ZnSnF6 [R-3], (10-10) surface, 7.6 Å film | hybrid DFT (HSE06) | calculated lowest direct bandgap: 4.288 eV
HfZrO4 [Pc], (010) surface, 5.0 Å film | PBE0@PBE | calculated lowest direct bandgap: 6.051 eV
ordered In0.25Al0.75Sb(11-20) surface [R3m], 6.6 Å film | DFT (LDA) | calculated lowest direct bandgap: 0.300 eV
Ra2TlTaO6(110) surface [Fm-3m], 9.0 Å film | hybrid DFT (HSE06) | calculated lowest direct bandgap: 1.756 eV
Ba2CdB2O6, (100) film, about 8 Å thick, with Sr for the outermost Ba | DFT (r2SCAN) | calculated lowest direct bandgap: 3.202 eV
Rb2CdF4(001) surface [I4/mmm], 13.8 Å film | hybrid DFT (HSE06) | calculated lowest direct bandgap: 6.674 eV
ordered In0.5Al1.5NP(11-20) surface [P3m1], 3.5 Å film | DFT (r2SCAN) | calculated lowest direct bandgap: 2.099 eV
ullmannite-type IrSbSe(001) surface, 9.3 Å film | HSE12 | calculated lowest direct bandgap: 1.128 eV
KPdH [Cmcm] | DFT (LDA) | calculated lowest direct bandgap: 0.788 eV
Rb2ZrBr6(111) surface [Fm-3m], 12.3 Å film | hybrid DFT (HSE06) | calculated lowest direct bandgap: 4.043 eV
InAl3P4 [Cm], (010) surface, 5.9 Å film | DFT (r2SCAN) | calculated lowest direct bandgap: 1.612 eV
Rb2CdSnTe4(100) surface [I-42m], 13.1 Å film | HISS | calculated lowest direct bandgap: 2.173 eV
Pb3Sn3S2Se4 [P-3m1], (10-10) surface, 10.9 Å film | hybrid DFT (HSE06) | calculated lowest direct bandgap: 0.869 eV
PtSnSe [Pca2_1] | HSEsol+SOC | calculated lowest direct bandgap: 0.834 eV | m_h* (harmonic average over directions): 0.373 m₀
cesium strontium bromide(11-20) surface [R3c], 12.5 Å film | SCAN+rVV10 | calculated lowest direct bandgap: 4.749 eV
MgPbSnS3 [P3m1] | DFT (LDA) (remark: doubtful: the gap is so narrow that the bands may be crossed or inverted) | calculated lowest direct bandgap: 0.331 eV